Computed values

Compound	Space group	Case	Method	Remark	Result	experiment
Al1 As1 In5 N5	P1, #1	Ga substituting for In (site 3 of 5), 1 in 10	r²SCAN	-	density of states within about 0.4 eV of the Fermi level 0.063 states/eV per atom	-
Heusler TaCo2Al	-	Sr substituting for Ta, 1 in 8	mBEEF	-	density of states within about 0.4 eV of the Fermi level 0.321 states/eV per atom; spin polarisation near the Fermi level 70.08 %; net spin moment of the cell 13 μB; largest spin moment on one atom 1.107 μB	-
Al5 Co1 Cu2 Ru2	P4mm, #99	Ni substituting for Co, 1 in 4	LDA	doubtful	density of states within about 0.4 eV of the Fermi level 0.427 states/eV per atom; net spin moment of the cell 0.079 μB	-
Bi5 La6 Sb1	C2/m, #12	-	r2SCAN+D4	-	density of states within about 0.4 eV of the Fermi level 0.120 states/eV per atom	-
Ca4 Pd3 Sb8	P-4m2, #115	-	mBEEF	-	density of states within about 0.4 eV of the Fermi level 0.591 states/eV per atom	-
Ag2TcBr6	-	Zn substituting for Ag in a sheet, 1 in 8	r2SCAN+D3(BJ)	-	density of states within about 0.4 eV of the Fermi level 0.816 states/eV per atom	-
Ca1 La1 Rh2 Sn4	P-1, #2	-	r²SCAN	-	density of states within about 0.4 eV of the Fermi level 0.398 states/eV per atom; energy of mixing from CaRhSn2 and LaRhSn2 in the Cmcm structure 2.447 meV/atom	-
Au1 Ga4 La2 Rh3	P-4m2, #115	neutral missing Ga atom (site 1 of 3), 30-atom cell	PBEsol	-	density of states within about 0.4 eV of the Fermi level 0.606 states/eV per atom	-
Au5 In8 Sb2	Cm, #8	neutral missing In atom (site 3 of 8), 45-atom cell	HSE06	doubtful	density of states within about 0.4 eV of the Fermi level 0.290 states/eV per atom	-
Ir1 Ta1	Pmma, #51	Mg substituting for Ir (site 1 of 2), 1 in 12	PBEsol	-	density of states within about 0.4 eV of the Fermi level 0.772 states/eV per atom	-
L12 Pt3Sn	Pm-3m, #221	Cd substituting for Sn, 1 in 8	PBEsol	-	density of states within about 0.4 eV of the Fermi level 0.413 states/eV per atom	-
Pd6S	P-31c	-	r²SCAN	-	density of states within about 0.4 eV of the Fermi level 0.585 states/eV per atom	-
SrTaIr	P4/nmm	neutral Ir vacancy, 24-atom cell	PBEsol	-	density of states within about 0.4 eV of the Fermi level 0.816 states/eV per atom	-
Ag3 Al3 Cu1	I4mm, #107	Li substituting for Ag (next to 4 Ag, 5 Al and 4 Cu), 1 in 15	HSE06	-	density of states within about 0.4 eV of the Fermi level 0.227 states/eV per atom	-
Ag1 O4 Ru1	C2/c, #15	Co substituting for Ru, 1 in 4	HISS	-	density of states within about 0.4 eV of the Fermi level 0.156 states/eV per atom	-
Ag3 Al6 Ga2	R-3m, #166	neutral interstitial N, 44-atom cell	MS-PBEl	-	density of states within about 0.4 eV of the Fermi level 0.308 states/eV per atom	-
F6 Hg2 Nb1	P-31m, #162	neutral missing F atom, 27-atom cell	r2SCAN+SOC	-	density of states within about 0.4 eV of the Fermi level 0.038 states/eV per atom	-
TiO	P-62m	Ge substituting for Ti (6-fold site), 1 in 18	HSE03	-	density of states within about 0.4 eV of the Fermi level 0.123 states/eV per atom	-
Al2 As1 Ga1 N2	P3m1, #156	neutral missing As atom (site 1 of 2), 48-atom cell	HSE06	-	density of states within about 0.4 eV of the Fermi level 0.111 states/eV per atom	-
As1 N1 Ti2	P63/mmc, #194	Bi substituting for Ti, 1 in 16	vdW-DF-cx	-	density of states within about 0.4 eV of the Fermi level 0.428 states/eV per atom	-
Mn5Si3-type Y5Si3	-	Cd substituting for Si, 8.33% Cd	r2SCAN+rVV10+SOC	-	density of states within about 0.4 eV of the Fermi level 0.629 states/eV per atom	-
Ag9 Cu1	Pmmm, #47	-	N12	-	density of states within about 0.4 eV of the Fermi level 0.260 states/eV per atom	-
Ce1 Sb1	Fm-3m, #225	-	r²SCAN	-	density of states within about 0.4 eV of the Fermi level 0.766 states/eV per atom; spin polarisation near the Fermi level 87.84 %; largest spin moment on one atom 1.002 μB	ordered moment = 2.06 μB (NaCl structure, for Ce)
Cu1 O4 Ru1	Pnc2, #30	Ti substituting for Ru, 1 in 4	r²SCAN	doubtful: the cells may be in different spin or electronic states, so their differences needn't come from the stated change	density of states within about 0.4 eV of the Fermi level 0.328 states/eV per atom; spin polarisation near the Fermi level 13.19 %; net spin moment of the cell 2.011 μB	-
Ag3 Au1 Pt2	P-3m1, #164	Cd substituting for Ag, 1 in 18	r²SCAN	-	density of states within about 0.4 eV of the Fermi level 0.369 states/eV per atom	-
C2 Ge1 Si7	Cm, #8	-	AM05	-	density of states within about 0.4 eV of the Fermi level 0.098 states/eV per atom	-
Co3 Ta2	Fdd2, #43	-	PBEsol	-	density of states within about 0.4 eV of the Fermi level 0.891 states/eV per atom	-
Co4 Ta1 Zr1	F-43m, #216	Hf substituting for Zr, 1 in 4	vdW-DF-cx	-	density of states within about 0.4 eV of the Fermi level 1.437 states/eV per atom; spin polarisation near the Fermi level -3.28 %; net spin moment of the cell 1.121 μB; largest spin moment on one atom 0.080 μB	-
WMo3S2Te6	Pm	-	LDA	-	density of states within about 0.4 eV of the Fermi level 0.366 states/eV per atom	-
B2 Ir5 Mg2 Mn1	P4/mbm, #127	-	MS1	not the ground state	density of states within about 0.4 eV of the Fermi level 0.355 states/eV per atom; spin polarisation near the Fermi level 30.21 %; largest spin moment on one atom 3.074 μB	-
Co1 Pt2 Zr1	I4/mmm, #139	neutral Zr-on-Pt antisite defect, 36-atom cell	r2SCAN+rVV10	-	density of states within about 0.4 eV of the Fermi level 0.495 states/eV per atom; spin polarisation near the Fermi level -23.27 %; net spin moment of the cell 13.18 μB; largest spin moment on one atom 1.883 μB	-
Ti2Co4Al3	P-3m1	Sn substituting for Al (14-fold site), 1 in 12	HSE12	-	density of states within about 0.4 eV of the Fermi level 0.232 states/eV per atom; spin polarisation near the Fermi level 40.76 %; net spin moment of the cell 21.3 μB; largest spin moment on one atom 1.828 μB	-